DFT results

Calculations on CsAuI4O12 [P-1] with r²SCAN shifted to the HSE06 gap yield a photon energy at which the direct absorption coefficient reaches 1 μm⁻¹ of 3.48 eV, a computed absorption threshold measured from the band-gap energy of 0.06 eV, a photon energy at which the direct absorption coefficient reaches 10 μm⁻¹ of 3.61 eV, an α at 589 nm (direct transitions only) of 0.00 per μm and a theoretical maximum power conversion efficiency of a 0.5 μm thick solar cell from direct absorption of 1.3 %.